C10H12P2O4 (P-1, #2) (at 2 gigapascals) was studied in r²SCAN+D3(BJ), where its change in volume equals -12.18 %. ordered SrSe0.8Te0.2 (I4/m, #87) was studied in r²SCAN+rVV10 (remark: doubtful), where its electron effective mass equals 0.38 electron masses. Al2PN (Amm2, #38) was studied in rev-vdW-DF2, where its extinction coefficient at 193 nm equals 2.811. C3Cl3N3 (C2/c, #15) was studied in rVV10, where its electron effective mass equals 2.14 electron masses. Within r²SCAN+D3(BJ), Zr3Se2 (I4/mmm, #139) (at 3 gigapascals) is found to have a density of states within about 0.2 eV of the Fermi level of 0.348 states/eV per atom. A 2D sheet of ZrS2 (using the SnS2 cell parameters) was studied in LDA, where its lowest optical phonon at the zone centre (negative if imaginary) equals 160.2 cm⁻¹. Within PBEsol+DMFT, Pd3Co (Pmmn, #59) is found to have a largest lasting moment of a d shell in the paramagnet of 1.900 μB and a largest instantaneous moment of a d shell of 2.036 μB. Within LDA, InPt2Np2 (P4/mbm, #127) (remark: not the ground state) is found to have a density of states within about 0.2 eV of the Fermi level of 3.278 states/eV per atom, a spin polarisation near the Fermi level of 80.24 % and a largest spin moment on one atom of 3.180 μB. Li2PdS2 (Cmc21) was studied in LDA (remark: doubtful: it includes the strain energy of another functional's geometry), where its formation energy equals -1.0 eV per atom. Within r2SCAN, In4PdPt (P4/mmm, #123) is found to have a volume of 22 Å³ per atom. Within r2SCAN, TiNbRh2Cu (Ama2) is found to have a volume of 16 Å³ per atom. Ru2ReY2 (Immm, #71) was studied in MACE-MPA-0 (machine-learned potential), where its bulk modulus equals 134 GPa. Within PBEsol, Pt2Co7Y3 (R-3m, #166) is found to have an elastic constant C13 of 104.0 GPa, an elastic constant C33 of 245.3 GPa, an elastic constant C44 of 37.12 GPa, a largest spin moment on one atom of 1.331 μB, a Poisson's ratio (Hill average) of 0.360 and a longitudinal speed of sound in a polycrystal of 4.692 km/s. Within PBEsol, Cu2SiTe3 (Imm2, #44) is found to have a formation energy of 0.0 eV per atom. Within MEAM (force field), B19 VPt (Pmma) (+2.4% uniaxial strain along [100]) is found to have an energy relative to the unstrained cell of 9.736 meV/atom and a uniaxial stress, positive in tension of 8.364 GPa. Within r2SCAN, Ti5Te8 (C2/m, #12) is found to have a density of states within about 0.4 eV of the Fermi level of 0.762 states/eV per atom. Sr2RuSe4 (I4/mmm) was studied in MACE-MPA-0 (machine-learned potential), where its lowest optical phonon at the zone centre (negative if imaginary) equals -89.86 cm⁻¹. BaAsTe2F (C2/m, #12) was studied in LDA (remark: doubtful: it includes the strain energy of another functional's geometry), where its formation energy equals -1.5 eV per atom. Within HSE06, CoAl7MoW2 (Cm, #8) is found to have a formation energy of -0.1 eV per atom. InSc2YC (P4/mmm, #123) was studied in SevenNet-0 (machine-learned potential), where its shear modulus (Hill average) equals 37.11 GPa, its Young's modulus (Hill average) equals 97.49 GPa, its elastic constant C11 equals 170.9 GPa, its elastic constant C12 equals 62.52 GPa, its elastic constant C13 equals 47.03 GPa and its elastic constant C33 equals 136.5 GPa. Ir7Zr (Fm-3m, #225) was studied in GFN1-xTB (tight binding), where its longitudinal speed of sound in a polycrystal equals 4.068 km/s, its transverse speed of sound in a polycrystal equals 2.284 km/s and its elastic Debye temperature equals 297.6 K. Within r2SCAN, Ta3ZrC4 (Pm-3m, #221) (using the Ta3MoC4 cell parameters) is found to have a density of states within about 0.2 eV of the Fermi level of 0.262 states/eV per atom. HgCu2SiS2TeSe (P1, #1) ((001)-plane biaxial strain: -4.5%, cell clamped out of plane) was studied in r2SCAN, where its calculated band gap equals 0.8 eV. GeSiCSn (I2_12_12_1, #24) (uniaxial strain ∥ [010]: -1%) was studied in GW (G0W0@r²SCAN), where its calculated band gap equals 0.8 eV.